DFT results

Compound, Functional, Result
cubic NiAl(110)/TaN(10-10) (P-62m) interface, r2SCAN+rVV10, shortest distance across the interface 1.96 Å
hexagonal Mg(10-10)/tetragonal Ga2Te5(100) interface, r2SCAN+rVV10, shortest distance across the interface 2.70 Å; interface dipole barrier -1.32 eV
hexagonal Tc(0001)/monoclinic Nb2O5(100) interface, r2SCAN+rVV10, shortest distance across the interface 2.08 Å; interface dipole barrier -0.286 eV
cubic ScS(100)/cubic CeO2(110) interface, r2SCAN+rVV10, shortest distance across the interface 1.95 Å; interface dipole barrier -0.490 eV
TaN(10-11) (P-62m)/cubic BeS(110) interface, r2SCAN+rVV10, shortest distance across the interface 1.61 Å; interface dipole barrier -0.0583 eV
orthorhombic Nb3B4(101)/trigonal La2O2Se(0001) interface, r2SCAN+rVV10, shortest distance across the interface 1.98 Å; interface dipole barrier 1.32 eV
hexagonal SrAg5(11-21)/cubic MnS(100) interface, r2SCAN+rVV10, shortest distance across the interface 2.75 Å; interface dipole barrier 0.0454 eV
spinel Co3O4(100)/orthorhombic SrBi2Ta2O9(100) interface, r2SCAN+rVV10, shortest distance across the interface 1.79 Å; interface dipole barrier -0.349 eV
P42/mnm IrO2(100) on F-43m CdSe(110), r2SCAN+rVV10, shortest distance across the interface 2.18 Å; interface dipole barrier 1.08 eV
tetragonal YSi2(001)/monoclinic Al2O3(100) interface, r2SCAN+rVV10, shortest distance across the interface 2.79 Å; interface dipole barrier 0.504 eV
fcc Pt(100)/orthorhombic Ba2PdF6(100) interface, r2SCAN+rVV10, shortest distance across the interface 2.14 Å; interface dipole barrier 0.844 eV
"bcc Nb(110)/rhombohedral B6As(10-11) interface, coincidence cell 3", r2SCAN+rVV10, shortest distance across the interface 2.43 Å; interface dipole barrier -0.636 eV